DFT results

Formula & Symmetry & Case & Method & Remark & Result \\
\hline
Cu1 Ti1 W1 & - & (100)-oriented film, approximately 8 Å thick, indexed in the unit cell of the ordered structure & N12 & - & density of states N(E) averaged over approximately E_F ± 0.2 eV 0.973 states/eV per atom \\
O3 Sc1 V1 (0001) surface & R-3 & 9.3 Å thin film & CHGNet 0.3.0 (machine-learned potential) & - & γ_surf 0.80 J/m2 \\
As1 Sc2 (100) surface & P4/nmm & 11.8 Å thin film & HSE06 & doubtful: it includes the strain energy of another functional's geometry & γ_surf 1.21 J/m2 \\
Al8 Cu1 Pt3 & C2/m & lead at the platinum position (site 2 of 2), 1/9 substitution & vdW-DF & doubtful: it includes the strain energy of another functional's geometry & substitutional energy 3.42 eV \\
N2 Si1 & Pa-3 & - & RS-DDH & - & calculated widest gap in the density of states around E_F 7.051 eV; calculated energy gap between occupied and unoccupied states 7.051 eV \\
Ag3 Cd4 Mg2 Y3 & Imm2 & - & OFR2 & - & formation energy from the elements -0.25 eV/atom \\
Al5 B2 N7 & R3m & - & r2SCAN & - & length of lattice vector a 2.961 Å; lattice constant c 50.66 Å \\
Ca1 Ga2 Sn1 & Pnma & - & r2SCAN & - & density of states N(E) averaged over approximately E_F ± 0.4 eV 0.232 states/eV per atom \\